amorphous In-Zn mixed oxide with a molar In-to-Zn ratio of 2:1, In atom (neighbours O at 2.06, 2.07, 2.14, 2.19 and 2.23 Å; nearest metal Zn at 3.04 Å; 2.48 Å from the defect) at an O vacancy (charge +2; the missing O was bonded to 3 In; nearest metals In at 2.0 Å, In at 2.5 Å, In at 3.4 Å, In at 3.5 Å and In at 3.7 Å)
functional: LAK ΔSCF on r²SCAN geometries
remark: not checked against measurements; a learned potential made the glass; without the cell's charged background, about 0.2 eV higher per unit of positive charge
In 3d core-level shift (CLS) from the mean In binding energy in the pristine film: 0.11 eV